Calculated properties

crystal, symmetry, case, functional, volume [Å³/atom]
Ga4NPSb2, "R3m, rhombohedral", at p = 1 GPa, MACE-MPA-0 (machine-learned potential), 22
W8SiCN6, "Fmm2, orthorhombic", -, PBEsol, 11
Mg3Si2GeP6, "P31m, trigonal", -, MACE-MPA-0 (machine-learned potential), 22
Cd2LaTaN4, I-4m2, at 6 GPa, PBE, 14
La3Si2, "P4/mbm, tetragonal", -, r²SCAN, 28
W6C5, "C2/m, monoclinic", -, PET-OMat-S (machine-learned potential), 11
WMo3S4Se4, "Pm, monoclinic", -, PBE+D3(BJ), 19
Ga4C, "R-3m, rhombohedral", "(0001) biaxial strain, ε = +1%", MACE-MPA-0 (machine-learned potential), 20
Hf2CO2, "I-4m2, tetragonal", at p = 3 GPa, PBEsol, 14
Al2Te3, P-3m1, -, PBE+D3(BJ), 27
BaSrTi2O6, "Fm-3m, cubic", "(001) biaxial strain, ε = +3%", MACE-MPA-0+D3(BJ) (machine-learned potential), 13
LuTiAl2O6, "P4/mmm, tetragonal", at p = 6 GPa, PBEsol, 9